[GGA-PBEsol] Zr₅BN₄ (space group I4/m), Ti_Zr center (next to 1 B and 5 N), substituted fraction x = 1/15: density of states within about 0.4 eV of the Fermi energy = 0.291 states/eV per atom